Calculated properties

yttrium(101̄0) surface (space group P6₃/mmc), slab thickness 16.0 Å, relaxed 1×1 surface cell, interlayer spacing at the cut 2.13 Å by DFT-r2SCAN (remark: a lower, probably false magnetic state was set aside) → work function Φ 3.4 eV [lab value: Y (hcp, P63/mmc): work function = 3.1 eV (polycrystal)]
a single W adatom on Pt(111) under 3% of biaxial compression by transition-state theory on PBEsol (remark: not checked against measurements; the prefactor is assumed, and may be tenfold off) → exchange rate per path with a surface atom at 25 °C 0.00027 s⁻¹, exchange rate per path with a surface atom at 100 °C 0.66 s⁻¹, exchange rate per path with a surface atom at 250 °C 5200 s⁻¹, exchange rate per path with a surface atom at 400 °C 790000 s⁻¹
molybdenum (space group Im3̄m), Ti-F complex (substitutional Ti and off-center substitutional F on two Mo sites), cell with 108 lattice sites, actual separation 2.07 Å, nominal site separation 2.73 Å, 1 bridging host atom, F 3-fold coordinated to Mo by DFT-r2SCAN → relaxation volume difference ΔΩ_rel (pair minus sum of isolated defects) 0.3 Å^3, max. displacement of a matrix atom 0.10 Å, Bader charge on Ti 1.26 e, d_min(Ti-Mo) 2.73 Å, off-centre shift of titanium relative to its lattice site 0.05 Å, Bader charge on F -0.80 e
a 5-atom Nb cluster on bare ZrN(100), lowest form found, unreacted with the surface by DFT-PBEsol (remark: the same calculation in r2SCAN+rVV10 missed its lab check) → cluster binding energy per atom vs. separated adatoms on the surface (positive = bound) 1.66 eV, E_detach (one atom to an isolated adatom) 1.29 eV, energy per atom above the bulk-metal reference 1.48 eV, dissociation energy into adsorbed 3-atom and 2-atom clusters 2.32 eV